Calculated properties

Si on Ga's site near the interface of amorphous SiO2 on amorphous InGaZnO4, 3.0 Å into the amorphous InGaZnO4 from interface 2, at a site bonded to 4 O
functional: HSE06
remark: one site in one model; shallow levels aren't counted
stable charge across the gap of amorphous InGaZnO4: 1 e

Sc on Al's site near the interface of amorphous Al2O3 on amorphous InGaZnO4, 0.5 Å into the amorphous Al2O3 from interface 2, at a site bonded to 4 O
functional: r²SCAN
remark: one site in one model; shallow levels aren't counted
stable charge across the gap of amorphous InGaZnO4: 0.00 e